crystal  space group  system  observed  functional  remark  result
α-quartz silicon(IV) oxide  -  -  -  non-SCC DFTB (tight binding)  -  relative total energy (Ima2 phase taken as zero) -1.27 meV/atom
WMo3S7Se  P3m1, #156  +2% biaxial strain in the (0001) plane, other dimensions held  -  PBE+D3(BJ)  doubtful: the gap is so narrow that the bands may be inverted  me* 0.62 mₑ
Hg4Zn4S7Se  P3m1, #156  -3% uniaxial strain along [0001]  -  PBE  without LO-TO splitting  ω_max(Γ) 322 cm^-1
In3P2Sb  I-4m2  -  -  PBEsol  -  lowest optical phonon frequency at Γ (imaginary shown as negative) 40.95 cm^-1
cubic aluminum monophosphide  -  +3% biaxial strain in the (111) plane, other dimensions held  unstrained AlP (zincblende, F-43m): static permittivity = 9.8 (298 K)  PBEsol  -  static εr 11
WSSe  -  sheet, +3% uniaxial strain in its plane, at right angles to a shortest lattice vector  -  PBEsol  -  electron affinity (EA) 3.9 eV
indium(II) selenide  -  nanosheet  -  r2SCAN  -  calculated band gap 2.0 eV
YRe2SiC  Cmcm  +1% uniaxial strain along [001]  -  r2SCAN  -  N(E) within ~0.2 eV of EF 0.441 states/eV per atom; strain energy 1.141 meV/atom; longitudinal stress in uniaxial tension (+) or compression (−) 2.258 GPa
ZrPtSe4  P2/m, #10  -  -  r2SCAN+D3(BJ)  -  lattice constant a 6.062 angstrom; lattice parameter b 3.758 angstrom; c-axis length 6.161 angstrom; density ρ 7.129 g/cm3; mean nearest-neighbor separation 2.574 angstrom; β angle of the conventional unit cell 92.16 deg
Pt5RuGe2Si  Pm, #6  -2% biaxial strain in the (100) plane  -  r2SCAN  -  calculated band gap 0.0 eV
CuPt-ordered GaP0.5As0.5  -  -  -  PBE  -  atomic volume 22 Å^3/atom
ordered Cd0.5Hg0.5Te  R3m, #160  -  -  PBE+D3(BJ)  doubtful: it includes the strain energy of another functional's geometry  ΔHf -0.2 eV per atom